With PBE, we obtain for the (11-20) surface of GaAl3PAs3 (space group R3m) (4.0 Å film) a mean distance to the nearest neighbour of 2.379 Å, a distance between the film's outermost nuclei of 2.546 Å and a shortest distance between two atoms of 2.308 Å.
With PBE, we obtain for the (110) surface of MnNiAgGa (space group P4mm) (8.1 Å film) a mean distance to the nearest neighbour of 2.523 Å, a distance between the film's outermost nuclei of 6.562 Å and a shortest distance between two atoms of 2.342 Å.
Calculations on a two-dimensional (2D) nanosheet of MoSn2S6 (space group C2/m, #12) (2 layers) with rev-vdW-DF2 yield a mean distance to the nearest neighbour of 2.467 Å, a height between the outermost atoms of 9.119 Å and a mean spacing of the layers of 5.706 Å.
With PBE+D3(BJ), we obtain for a two-dimensional (2D) nanosheet of ZrSnS4 (space group P2/m, #10) (2 layers) a mean distance to the nearest neighbour of 2.554 Å, a height between the outermost atoms of 8.746 Å and a mean spacing of the layers of 5.793 Å.
With PBEsol, we obtain for the (110) surface of Mn2CoNi (space group P4/mmm) (6.1 Å film) a mean distance to the nearest neighbour of 2.395 Å, a distance between the film's outermost nuclei of 4.090 Å and a shortest distance between two atoms of 2.310 Å.
With PBEsol, we obtain for a (11-20) slab of nickel monogermanide (space group R-3m, #166) (5.6 Å film) a mean distance to the nearest neighbour of 2.362 Å, a distance between the film's outermost nuclei of 4.225 Å and a shortest distance between two atoms of 2.299 Å.
Calculations on the (100) surface of Ru2GaP (space group P21) (4.7 Å film) with PBEsol yield a mean distance to the nearest neighbour of 2.368 Å, a distance between the film's outermost nuclei of 3.826 Å and a shortest distance between two atoms of 2.283 Å.
Calculations on a (001) slab of monoclinic zirconium oxide (space group P21/c, #14) (7.8 Å film) with PBEsol yield a mean distance to the nearest neighbour of 1.997 Å, a distance between the film's outermost nuclei of 7.200 Å and a shortest distance between two atoms of 1.972 Å.